DFT results

formula  case  theory  remark  scatter (1σ) of the initial-state O 1s binding-energy shift among 26 sites, each averaged over the O within 4 Å of the defect, relative to the same atoms without it [eV]
amorphous mixed oxide of indium, gallium and zinc in the atomic proportions 1:4:1  O vacancy holding one H (charge -1; with two electrons trapped on metals)  r2SCAN  not checked against measurements; a learned potential made the glass; with the core hole its sign may differ; some sites may ionize in a larger cell; some sites include a lasting rearrangement of the glass; most sites are probably less stable than at charge +1  0.08